Computed values

Cd$_4$SnS$_4$Se (space group Cm), neutral V$_{\mathrm{Cd}}$ (site 4 of 4), 30-atom simulation cell by HSE06 -> density of states within about 0.4 eV of the Fermi level 0.128 states/eV per atom
MgZr$_3$C$_2$ (space group P6$_3$/mmc), neutral Zr$_{\mathrm{i}}$, 36-atom simulation cell by r2SCAN -> density of states within about 0.4 eV of the Fermi level 0.446 states/eV per atom
Zr3TiN4 (space group I4/mmm), Hf substituting for Zr (site 1 of 2), 8.33% Hf by r2SCAN -> density of states within about 0.4 eV of the Fermi level 0.390 states/eV per atom
Sc3Rh2Ag (space group P4/mmm), neutral Rh vacancy, 24-atom cell by PBEsol -> density of states within about 0.4 eV of the Fermi level 0.725 states/eV per atom
BaAgBi (space group P$\bar{6}$m2), neutral Kr$_{\mathrm{i}}$, 24-atom simulation cell by HSE06 -> density of states within about 0.4 eV of the Fermi level 0.090 states/eV per atom
CaPdNi$_3$B (space group P6/mmm), neutral V$_{\mathrm{Pd}}$, 36-atom simulation cell by r2SCAN -> density of states within about 0.4 eV of the Fermi level 0.541 states/eV per atom
Sr$_4$CdInAg$_8$Ga$_6$ (space group I$\bar{4}$2m) by PBEsol -> density of states within about 0.4 eV of the Fermi level 0.516 states/eV per atom, energy of mixing from Sr2InAg4Ga3 and Sr2CdAg4Ga3 in the P-4m2 structure 1.721 meV/atom
TaNbC2 (space group P-1), neutral C vacancy (site 2 of 5), 32-atom cell by PBEsol -> density of states within about 0.4 eV of the Fermi level 0.349 states/eV per atom
CoNi$_2$CuAl$_4$ (space group R$\bar{3}$m), Pd$_{\mathrm{Ni}}$, 1 in every 8 substituted by HSE06 -> density of states within about 0.4 eV of the Fermi level 0.262 states/eV per atom
RhIr$_2$Te$_6$ (space group C2/m) by r2SCAN -> density of states within about 0.4 eV of the Fermi level 0.263 states/eV per atom
Sc$_2$Se (space group P$\bar{3}$m1), neutral V$_{\mathrm{Se}}$, 27-atom simulation cell by HSE06 -> density of states within about 0.4 eV of the Fermi level 0.894 states/eV per atom
LaNi$_6$Si$_4$ (space group P$\bar{6}$m2) by HISS -> density of states within about 0.4 eV of the Fermi level 0.404 states/eV per atom
V$_3$Sn (space group P4/mmm), neutral vanadium-on-Sn antisite defect, 32-atom simulation cell by PBEsol -> density of states within about 0.4 eV of the Fermi level 1.005 states/eV per atom
Hf$_2$PdH$_2$ (space group I4/mmm) by v2-sregTM -> density of states within about 0.4 eV of the Fermi level 0.601 states/eV per atom
Sc$_3$GeN$_2$ (space group P6$_3$/mmc), neutral N$_{\mathrm{i}}$, 36-atom simulation cell by HSE06 -> density of states within about 0.4 eV of the Fermi level 0.174 states/eV per atom
Pd$_9$Sn$_2$Bi (space group P4/mmm) by HSE06 -> density of states within about 0.4 eV of the Fermi level 0.269 states/eV per atom, shear modulus (Hill average) 55.10 GPa, Young's modulus (Hill average) 147.7 GPa, elastic constant C11 213.5 GPa, elastic constant C12 121.3 GPa, elastic constant C13 125.9 GPa
MgAuIn (space group F$\bar{4}$3m), Cd$_{\mathrm{In}}$, 1 in every 16 substituted by optB88-vdW (remark: doubtful) -> density of states within about 0.4 eV of the Fermi level 0.428 states/eV per atom
Fe$_4$CoNi$_{15}$ (space group P4/mmm), Al$_{\mathrm{Fe}}$ (site 1 of 2), 12.5% Al doping by PBEsol -> density of states within about 0.4 eV of the Fermi level 0.964 states/eV per atom, spin polarisation near the Fermi level -60.98 %, net spin moment of the cell 41.55 μB, largest spin moment on one atom 2.875 μB
Ba$_2$WInO$_6$ (space group Fm$\bar{3}$m), neutral V$_{\mathrm{O}}$, 30-atom simulation cell by PBEsol -> density of states within about 0.4 eV of the Fermi level 0.509 states/eV per atom
Rh$_2$PtAl (space group I$\bar{4}$m2), neutral V$_{\mathrm{Rh}}$ (site 2 of 2), 32-atom simulation cell by SCAN+rVV10 -> density of states within about 0.4 eV of the Fermi level 0.795 states/eV per atom
ScHfTe$_4$ (space group P2/m), Nb$_{\mathrm{Hf}}$, 1 in every 4 substituted by GAM -> density of states within about 0.4 eV of the Fermi level 0.379 states/eV per atom
Zr2Rh3Si (space group R-3m) by HSE12s -> density of states within about 0.4 eV of the Fermi level 0.475 states/eV per atom
Sc$_4$IrCo$_2$ (space group R$\bar{3}$m), neutral Ir$_{\mathrm{Sc}}$ (11-fold site), 28-atom simulation cell by LDA -> density of states within about 0.4 eV of the Fermi level 0.669 states/eV per atom
Mg$_4$Au$_2$Zn (space group R$\bar{3}$m), neutral V$_{\mathrm{Mg}}$ (13-fold site), 28-atom simulation cell by r2SCAN+D3(BJ) -> density of states within about 0.4 eV of the Fermi level 0.314 states/eV per atom
NbC (space group P$\bar{6}$m2) by WC -> density of states within about 0.4 eV of the Fermi level 0.756 states/eV per atom
bcc V by LDA -> density of states within about 0.4 eV of the Fermi level 1.685 states/eV per atom
NbMoCN (space group P$\bar{6}$m2) by HSE06 -> density of states within about 0.4 eV of the Fermi level 0.277 states/eV per atom
FeOsAl$_4$ (space group Pmc2$_1$) by r2SCAN -> density of states within about 0.4 eV of the Fermi level 0.419 states/eV per atom, spin polarisation near the Fermi level 14.34 %, largest spin moment on one atom 1.564 μB
TaCoNiSi$_3$ (space group R3m), Al$_{\mathrm{Si}}$ (next to 3 Co and 1 Ni), 1 in every 12 substituted by optPBE-vdW -> density of states within about 0.4 eV of the Fermi level 0.236 states/eV per atom
Rh$_2$PdSi$_2$ (space group P4/mbm), neutral C$_{\mathrm{i}}$, 30-atom simulation cell by LDA -> density of states within about 0.4 eV of the Fermi level 0.328 states/eV per atom
Sr$_3$MgO (space group Pm$\bar{3}$m) by rMGGAC -> density of states within about 0.4 eV of the Fermi level 0.627 states/eV per atom
MgAu$_8$Al$_2$ (space group P$\bar{1}$), neutral V$_{\mathrm{Au}}$ (13-fold site), 33-atom simulation cell by HSE06 -> density of states within about 0.4 eV of the Fermi level 0.218 states/eV per atom